Computed values

1. a-Si4O5N2, one triplet O2 molecule, at one cell's bottleneck, in a ring of 7 Si, 3 N and 4 O atoms, centred 2.1 Å from the nearest atom of the undisturbed glass, closest contact O to O 2.40 Å: transition-state theory on r²SCAN+rVV10 (remark: not checked against measurements; a learned potential made the glass; the search can miss sites where the gas takes an electron or reacts; uncertain by an order of magnitude or more; a real film may be far more permeable) log10 P at 25 °C for that cell (dilute-gas permeability P in mol/(m·s·Pa)) -44.8, log10 P at 200 °C for that cell (dilute-gas permeability P in mol/(m·s·Pa)) -34.1, log10 P at 400 °C for that cell (dilute-gas permeability P in mol/(m·s·Pa)) -28.6, log10 P at 900 °C for that cell (dilute-gas permeability P in mol/(m·s·Pa)) -22.9
2. gas-phase dissociative ionization e⁻ + InBr3(NCMe) → InBr3 + MeCN⁺ + 2 e⁻, NCMe: acetonitrile: ωB97M-V//ωB97X-D3(BJ) (remark: not checked against measurements) thermochemical threshold at 0 K 12.72 eV
3. InSb in F-43m, intrinsic stacking fault on (111), repeated every 53 Å: HSE06 on r²SCAN geometries (remark: the cell has little or no gap; a shift away from the gap comes only from the repetition) theoretical band gap reduction -0.006 eV, ΔE_VBM (E_VBM minus that of the perfect crystal) 0.003 eV, CBM shift relative to the perfect crystal 0.010 eV
4. germanium, point defect Au_Ge, net spin 0 μB at charge -1 and 1 μB at charge -2: DD-r²SCAN + one-dimensional multiphonon theory with HSE06 coupling (remark: the spin is unsure; such values missed their lab check badly, and real capture can be far faster) σ_n(T = 300 K) for direct multiphonon capture of an electron at a defect of charge -1 3.5e-17 cm²
5. C2* → 2 C* on the Co(0001) surface: rev-vdW-DF2 r‡(C–C), breaking bond 1.90 angstrom, magnitude of the imaginary vibrational wavenumber at the saddle point, slab kept rigid 464 cm^-1, net QTAIM charge on the adsorbate in the transition state -1.05 e, ΔZPE‡ (forward) -0.06 eV
6. hydroxylated (-111) surface of monoclinic HfO2 with 2.3 terminal OH/nm² and 2.3 bridging OH/nm², band of the bend of OH bonded to Hf (one mode per cell) at the reacting site before the step (O)2HfCl2* + H2O → (O)2HfCl(OH)* + HCl (earlier: HfCl4 binds at O-H and loses Cl as HCl, then the grafted group loses Cl as HCl to another O-H), 1.3 nm² cell: r²SCAN+rVV10 (remark: not checked against measurements) IR intensity per cell with the field normal to the surface 2.9 km/mol
7. antimony substituting for germanium in a free-standing black-phosphorus-like puckered GeSe monolayer: dielectric-dependent range-separated hybrid r²SCAN (remark: the defect holds the carrier little better than the perfect sheet does; the same atoms are lower as another defect; an unsure charge correction; such values missed their lab check) (-/2-) double acceptor level above the valence band 2.60 eV, (-/2-) double acceptor level below the conduction band 0.06 eV, CTL (-1/-2) w.r.t. vacuum -2.92 eV
8. amorphous indium gallium zinc oxide with an atomic ratio of In:Ga:Zn = 5:1:6, In atom (neighbours O at 2.07, 2.07, 2.09 and 2.13 Å; H at 2.28 Å; nearest metal Zn at 3.22 Å; 2.28 Å from the defect) at interstitial H (charge 0; as H on metal; nearest metals Zn at 1.7 Å, In at 2.3 Å, In at 2.5 Å, In at 3.1 Å and Zn at 3.2 Å): HSE06 on r²SCAN geometries (remark: a learned potential made the glass; the structure isn't a minimum in HSE06; this form is never the stable one in HSE06) l = 0 component of the spin population in the atom's PAW augmentation sphere -0.007 electrons, p component of the local spin magnetization in the PAW sphere -0.003 electrons, d component of the site-projected spin magnetisation (PAW sphere) 0.008 electrons